r²SCAN+U run on sodium cobalt oxide (NaCoO2) (I-42d, No. 122) finished: volume = 13 Å³/atom
r2SCAN meta-GGA run on Na3H(OH)2 (Cm, No. 8) finished: calculated least direct gap = 4.81 eV
rev-vdW-DF2 run on HfTiF8 (Amm2, No. 38) finished: net magnetic moment = 0.0 μB/atom
r2SCAN meta-GGA run on Co2CrO6 (P-31m, No. 162) finished: density = 5.68 g/cm³, cohesive energy = 4.77 eV/atom, states at Fermi level = 0.172 per eV per atom
r2SCAN meta-GGA run on alpha-titanium nitride bromide (remark: or more) finished: electron mass in the heaviest direction = 50 mₑ, hole mass in the heaviest direction = 50 mₑ
r2SCAN meta-GGA run on Na2PdCl5 (P-1, No. 2) finished: volume = 25 Å³/atom
a fit to the RPA's screening (on r²SCAN's bands) run on Rb2Ag2SeS (Amm2, No. 38) finished: inverse range of the screening = 1.20 Å⁻¹
r2SCAN meta-GGA run on NaCa2Pd2 (Immm, No. 71) finished: phonon-limited resistivity at 300 K = 7 μΩ cm
r²SCAN+rVV10 with independent particles and HSE06's gap, at long wavelengths run on KAuS (Cmcm, No. 63) finished: long-wave birefringence by independent particles = 0.400, long-wave refractive index by independent particles = 2.21
r²SCAN+rVV10 run on Na4MgW3O12 (Cc, No. 9) finished: density = 5.17 g/cm³, energy above competing phases = 38 meV/atom, cohesive energy = 5.71 eV/atom
r2SCAN meta-GGA run on Ti2RhH2 (I4/mmm, No. 139) (remark: the magnetic order is undecided) finished: net magnetic moment = 0.1 μB/atom
GW (G₀W₀@r²SCAN) run on Rb2ZrO3 (Cmcm), start: r²SCAN finished: calculated band gap = 5.8 eV